Simulation summary

With r2SCAN on HSE06 geometries, we obtain for F on C's site in 4H-SiC (P63mc) (4H polytype, charge 0, spin 1/2, on the quasi-cubic site of C, about Cs symmetry, nucleus: Si with 4 C at 1.88 to 1.89 Å, 2.87 Å from the atom with the most spin, mean of 2 alike) a net spin on the atom (in its Voronoi cell) of 0.007 electrons.
Calculations on the point defect Cd_Si in diamond cubic silicon (Fd-3m) (charge -1, spin 1/2, about Cs symmetry, nucleus: Si with 4 Si at 2.36 Å, 5.84 Å from the atom with the most spin, mean of 2 alike) with PBEsol on HSE06 geometries (remark: sensitive to the k-mesh) yield a net spin on the atom (in its Voronoi cell) of 0.014 electrons.
With PBEsol on HSE06 geometries, we obtain for the V_O-In_Hf complex in baddeleyite-type hafnium oxide (charge +2, spin 1/2, on the O site with 3 Hf at a mean 2.08 Å, about C1 symmetry, nucleus: Hf with 7 O at 2.04 to 2.26 Å, 4.56 Å from the atom with the most spin) a net spin on the atom (in its Voronoi cell) of 0.002 electrons.
Calculations on the H_i-C_Si complex in β-silicon nitride (P6_3/m) (charge 0, spin 1/2, about Cs symmetry, nucleus: Si with 4 N at 1.72 to 1.77 Å, 2.72 Å from the atom with the most spin, mean of 2 alike) with DD-PBE0 on HSE06 geometries (remark: this charge is never the stable one) yield a net spin on the atom (in its Voronoi cell) of 0.009 electrons.
Calculations on P on Si's site next to a vacancy of Si in α-quartz SiO2 (P3221) (charge 0, spin 1/2, about C1 symmetry, nucleus: Si with 4 O at 1.60 to 1.62 Å, 3.59 Å from the atom with the most spin) with r2SCAN on HSE06 geometries yield a net spin on the atom (in its Voronoi cell) of 0.000 electrons.